Computed values

formula & symmetry & case & theory & remark & result \\
\hline
Ni3 V2 & Cmcm & - & MEAM (force field) & without LO-TO splitting & maximum zone-center phonon frequency (no LO-TO splitting) 359 cm^-1 \\
Zr₃AlC₂ MAX phase & - & Cd at the Zr position (Cd_Zr) (6-fold site), sublattice concentration 1/18 & r²SCAN & - & substitutional energy 5.77 eV \\
Li1 O9 Ru2 Sr3 & P3̄ & - & r²SCAN & - & near-Fermi-level density of states (DOS, window half-width ≈ 0.4 eV) 0.577 states/eV per atom \\
ordered AlP₀.₂₅As₀.₂₅Sb₀.₅ & Amm2 & - & GGA-PBEsol & - & volume per atom 25.3 Å³ per atom \\
C15 NbCr₂ & - & Ru at the Cr position (Ru_Cr), sublattice concentration 1/16 & r²SCAN & - & near-Fermi-level density of states (DOS, window half-width ≈ 0.4 eV) 1.098 states/eV per atom \\
Hf3 Te2 & I4/mmm & In at the Hf position (In_Hf) (10-fold site), sublattice concentration 1/15 & r2SCAN+rVV10 & - & a 3.667 Å; unit-cell edge length c 18.27 Å; average distance from the impurity site to the 10 nearest atoms 3.117 Å; relative change in mean atomic volume -0.939 % \\
Bi2 I1 Nd1 O4 & P4/mmm & - & r²SCAN & - & near-Fermi-level density of states (DOS, window half-width ≈ 0.4 eV) 0.025 states/eV per atom; spin polarisation near the Fermi level 92.42 %; maximum spin magnetic moment on a single atom 2.639 μB \\
Br5 Ni1 Rb2(100) slab & I4mm & t_film = 7.4 Å & GGA-PBEsol & - & surface energy 0.13 J m⁻² \\
Fe1 Ga12 Ni3 & Amm2 & - & HSE & doubtful: it includes the strain energy of another functional's geometry & E_f -0.17 eV/atom \\
TiNiGeSi & Pmn21 & (100) surface, 3.8 Å film & vdW-DF-cx & - & work function Φ 4.44 eV \\
Nb4 Sn3 & I4/mmm & Al at the Sn position (Al_Sn) (14-fold site), sublattice concentration 1/15 & HSE & - & near-Fermi-level density of states (DOS, window half-width ≈ 0.4 eV) 0.424 states/eV per atom \\
CsAsS3 & Immm & - & HSE & - & volume per atom 34.3 Å³ per atom \\
Al6 Co3 Ni2 Rh1 & Fmmm & Fe at the Ni position (Fe_Ni), sublattice concentration 1/4 & r²SCAN & doubtful & a 5.760 Å; lattice constant b 5.761 Å; unit-cell edge length c 17.24 Å; average distance from the impurity site to the 8 nearest atoms 2.462 Å; relative change in mean atomic volume -0.070 % \\
full-Heusler ZrNi₂In & - & Ti at the Zr position (Ti_Zr), sublattice concentration 1/8 & mBEEF & - & near-Fermi-level density of states (DOS, window half-width ≈ 0.4 eV) 0.703 states/eV per atom \\
ordered Mg₀.₅Hg₀.₂₅Zn₀.₂₅Te & P4̄m2 & Ga at the Hg position (Ga_Hg), sublattice concentration 1/4 & r²SCAN & - & a 4.556 Å; unit-cell edge length c 12.66 Å; average distance from the impurity site to the 4 nearest atoms 2.707 Å; relative change in mean atomic volume -0.223 % \\
Pb1 S1 Se1 Sn1 & Pm & - & rVV10 & - & electron effective mass 0.18 m_0 \\